First-principles data

When a neutral Zn-on-Mg antisite defect in trigonal MgZn<sub>5</sub>S<sub>5</sub>Te (P3m1) (48-site supercell, all Δμ = 0 relative to the elemental phases) is calculated with MACE-MPA-0 (machine-learned potential), the defect formation energy is 1.13 eV.
When tetragonal Ta<sub>3</sub>Si (I-4) is calculated with PBEsol, the near-Fermi-level density of states (DOS, window half-width ≈ 0.4 eV) is 0.666 states/eV per atom.
When a (100)-oriented surface of tetragonal Y<sub>2</sub>IrSi<sub>2</sub> (P4/mbm) (slab thickness = 12.9 Å) is calculated with HISS+SOC (remark: doubtful: it includes the strain energy of another functional's geometry), the surface energy σ is 1.75 J m⁻².
When a (100)-oriented surface of tetragonal LaPd<sub>2</sub>GaGe (P4/nmm) (slab thickness = 6.5 Å) is calculated with r²SCAN+rVV10, the surface energy σ is 1.44 J m⁻².
When a neutral Si-on-V antisite in VNi2Si3 (P-4m2) (24-atom cell) is calculated with PBEsol, the near-Fermi-level density of states (DOS, window half-width ≈ 0.4 eV) is 0.560 states/eV per atom, the spin polarisation near the Fermi level is 10.64 %, the net μ<sub>spin</sub> per cell is 1.088 μ_B and the highest spin moment of any atom is 0.541 μ_B.
We ran LDA on the (101) surface of K2OsO2Cl4 (I4/mmm) (21.7 Å film) (remark: doubtful: the cells may differ in a second way, such as a distortion that only some of them made, so their differences needn't come from the stated change) and found that its theoretical energy band gap is 1.55 eV.
When a (100)-oriented surface of orthorhombic Ta<sub>2</sub>SnSe<sub>4</sub> (Imm2) (slab thickness = 6.8 Å) is calculated with PBEsol, the near-Fermi-level density of states (DOS, window half-width ≈ 0.2 eV) is 0.374 states/eV per atom.
When Mo incorporated on the Ti sublattice (site 1 of 5) in tetragonal Ti<sub>5</sub>Ga<sub>11</sub> (P4mm) (10% Mo doping) is calculated with HSE06, the near-Fermi-level density of states (DOS, window half-width ≈ 0.4 eV) is 0.304 states/eV per atom.
We ran rVV10 on Cl substituting for Se (next to 3 Zr) in ZrPtSe2Te2 (P3m1) (1 in 8) and found that its ΔE<sub>sub</sub> is -0.57 eV.
When TaNiSi (P-62m) is calculated with r2SCAN, the formation enthalpy is -0.61 eV atom⁻¹.
We ran r2SCAN on monoclinic W<sub>5</sub>Al (C2/m) and found that its near-Fermi-level density of states (DOS, window half-width ≈ 0.4 eV) is 0.495 states/eV per atom, its modulus of rigidity (Hill average) is 130.4 GPa, its E<sub>VRH</sub> is 336.9 GPa, its ν<sub>VRH</sub> is 0.292, its polycrystalline longitudinal sound velocity is 5.157 km/s and its transverse sound velocity v<sub>t</sub> of the polycrystalline aggregate is 2.797 km/s.
We ran HSE06 on tetragonal Hg<sub>2</sub>ZnTe<sub>3</sub> (I-4m2) and found that its volume per atom is 33.1 A^3/atom.
When monoclinic ordered InCl<sub>0.6</sub>I<sub>0.4</sub> (C2/m) is calculated with PBEsol (remark: doubtful: it relaxed to a cell whose proportions differ from the given one's by over 8%), the formation enthalpy is -0.67 eV atom⁻¹.
When Pt incorporated on the Be sublattice in wurtzite-derived BeSiN<sub>2</sub> (1 out of 8) is calculated with r²SCAN+D3(BJ)-ATM, the net μ<sub>spin</sub> per cell is 2 μ_B and the highest spin moment of any atom is 0.897 μ_B.
When neutral interstitial As in monoclinic In<sub>2</sub>Ga<sub>4</sub>As<sub>5</sub>Sb (C2) (24-site supercell, all Δμ = 0 relative to the elemental phases) is calculated with r2SCAN, the defect formation energy is 2.84 eV.
We ran vdW-DF-C09 on Nb4MoNi (P4/mmm) and found that its near-Fermi-level density of states (DOS, window half-width ≈ 0.4 eV) is 1.023 states/eV per atom.
When the (010) surface of RbKC2 (Pnma) (5.7 Å film) is calculated with r²SCAN+D3(BJ)-ATM, the surface energy σ is 0.34 J m⁻².
We ran r²SCAN+D3(BJ) on a (010)-oriented surface of orthorhombic Mg<sub>8</sub>Ag<sub>2</sub>In (Imm2) (slab thickness = 7.1 Å) and found that its near-Fermi-level density of states (DOS, window half-width ≈ 0.2 eV) is 0.317 states/eV per atom.
When B incorporated on the C sublattice (site 1 of 3) in trigonal ZrTi<sub>5</sub>C<sub>6</sub> (P-3m1) (1 out of 24) is calculated with PBEsol, the ΔE<sub>sub</sub> is 1.17 eV.
We ran r2SCAN on orthorhombic Na<sub>3</sub>AsS<sub>4</sub> (Pmn2<sub>1</sub>) (remark: doubtful) and found that its harmonic average of the effective mass of holes over crystal directions is 2.845 m₀.
We ran HSE06 on Sc incorporated on the Bi sublattice in tetragonal La<sub>2</sub>BiO<sub>2</sub> (I4/mmm) (1 out of 5) and found that its ΔE<sub>sub</sub> is 2.09 eV.
When a neutral S monovacancy (site 4 of 4) in monoclinic ordered Cd<sub>0.125</sub>Zn<sub>0.875</sub>S<sub>0.75</sub>Te<sub>0.25</sub> (Cm) (supercell size: 32 atoms) is calculated with r2SCAN, the theoretical widest DOS gap near the Fermi level E<sub>F</sub> is 1.587 eV and the theoretical energy gap between occupied and unoccupied states is 1.587 eV.
We ran r²SCAN+rVV10 on Ag incorporated on the Au sublattice (next to 9 Au and 3 Cu) in hexagonal Au<sub>5</sub>Cu (P-62m) (1 out of 30) and found that its ΔE<sub>sub</sub> is -0.09 eV.
When a neutral Ca-on-La antisite defect in tetragonal BaCa<sub>2</sub>LaNi (P4/mmm) (supercell size: 30 atoms) is calculated with HSE06, the near-Fermi-level density of states (DOS, window half-width ≈ 0.4 eV) is 0.724 states/eV per atom.